* SrCuRhSb2 (space group P4/nmm), (100) surface, 4.5 Å film: DFT (r2SCAN) (remark: doubtful) work function 3.47 eV
* Au2Ag2SnBi(100) surface (space group I4mm, no. 107), thickness t = 6.2 Å: r2SCAN+SOC work function 4.27 eV